Hf$_{2}$SnN MAX phase / DFT-r2SCAN / E$_{form}$: -1.11 eV/atom
K$_{4}$Bi$_{2}$Si$_{2}$O$_{7}$(CO$_{3}$)$_{2}$ (space group R-3m) / r²SCAN+rVV10 / vertical energy gap from the conduction band edge to the next band up: 0.46 eV / minimum VB1–VB2 splitting over states near the VBM: 0.10 eV / minimum eigenvalue of the hole effective-mass tensor: 2.10 m_0 / abs(E$_{v}$↑ − E$_{v}$↓): 0.00 eV / splitting between the top two valence bands at the VBM: 0.10 eV
sodium scandium sulfide (Na$_{2}$Sc$_{6}$S$_{9}$) (space group P-31m) / DFT-r2SCAN / shear elastic modulus: 36 GPa / Young's modulus (Y): 88 GPa
rhenium gallium silicide (ReGaSi) (space group Fdd2) / r²SCAN+rVV10 / V/N: 13.5 Å³ per atom
intermetallic ReIr$_{3}$(0001) surface (space group P6$_{3}$/mmc), slab: large / BEEF-vdW, on RPBE's structures / energy of adsorption E$_{ad}$ of oxygen at the BEEF-vdW level: -0.51 eV / CO adsorption energy (BEEF-vdW): -1.90 eV / BEEF-vdW adsorption energy of O relative to that of CO: 1.40 eV
Zr3As (space group P42/n) / DFT-r2SCAN / mass density: 6.97 g cm⁻³ / ΔE vs. competing phases: -48 meV atom⁻¹ / E$_{coh}$ per atom: 5.82 eV/atom / Fermi-level density of states: 0.68 per eV per atom
Ba$_{2}$PI (space group R-3m) / r²SCAN+rVV10 / mass density: 4.50 g cm⁻³ / ΔE vs. competing phases: -84 meV atom⁻¹ / E$_{coh}$ per atom: 4.07 eV/atom [expt.: density 4.48 g/cm³ (anti-α-NaFeO2 type)]
sodium hafnium nitride (NaHf$_{2}$N$_{3}$) (space group Fddd) / DFT-r2SCAN / magnetic moment: 0.00 μ_B/atom